Computed values

| Crystal | System | Functional | Transition-state interatomic distance of the Ge–Ge bond made in the reaction [angstrom] | d(Ge–H) at the TS (bond formed) [angstrom] | d(Ge–H) at the TS (bond cleaved) [angstrom] | Lower bound on the magnitude of the imaginary frequency at the transition state [cm-1] |
|---|---|---|---|---|---|---|
| Ge(001)-(2×1)-H surface | reaction GeCl2(g) + H* → GeHCl2* (insertion in a surface bond) at a surface Ge atom, surface supercell of 2.56 nm² | r²SCAN+rVV10 | 2.57 | 1.70 | 1.96 | 238 |